First-principles data

Q: What does LAK with a full core hole on r2SCAN geometries give for an O atom (neighbours Ga at 1.83 Å (which has 4 O), Ga at 1.84 Å (4 O), Zn at 2.02 Å (5 O)) in amorphous Ga-Zn oxide (Ga:Zn = 5:1) (defect-free, quenched sample 7, 1 eV broadening, energy scale calibrated to ZnO's measured peak) (remark: not checked against measurements; a learned potential made the glass)?
A: The cross section at the 1st of 3 maxima in the O K-edge NEXAFS spectrum is 1.36 Mb, the O K-edge XAS intensity at the top of peak 2 of 3 (as a cross section) is 0.48 Mb and the σ_peak (O K-edge XAS, peak 3 of 3) is 0.43 Mb.

Task: estimate the HSE06-D3//r2SCAN+rVV10 result for atomic N on the fluorinated (110) surface of rutile GeO₂, with on-top F at 5.6 per nm² and bridging F at 5.6 per nm² (areal density of adsorbates: 0.93 nm⁻²) (remark: not checked against measurements; depends on the slab's thickness; at best metastable, as a reacted form is lower in r2SCAN+rVV10).
Answer: adsorption energy E_ads (negative = exothermic) -0.07 eV and Ead referenced to 0.5 N₂ 4.83 eV

Task: estimate the HISS result for a vacant O site near the interface of amorphous Al₂O₃ on bixbyite-phase In₂O₃(001) (distance to interface 1 = 4.0 Å, in a-Al₂O₃, Al coordination number 3) (remark: one site in one model; shallow levels aren't counted; includes a wider rearrangement of the stack; a lower structure may be missing).
Answer: energetically favoured charge state throughout the energy gap of In₂O₃ in the bixbyite structure 2 e

Task: estimate the r2SCAN+rVV10 result for the reaction Ta-O + H2S → Ta-SH + H-O of one molecule with one Ta-O bond in amorphous Ta₂O₅ network (product side, one reacting bond of 2.01 Å picked for a low-energy TS, attacked Ta centre bearing 5 O, departing O bearing 3 Ta at 100° and 141° to the reacting bond) (remark: a learned potential made the glass; the attacked bond doesn't fully break; the product is barely a minimum).
Answer: q_Bader(attacked Ta) 2.84 e, partial charge (Bader) on the leaving O -1.31 e, Bader effective charge of the S atom originating from the molecule -0.38 e and QTAIM charge of the transferred H atom 0.57 e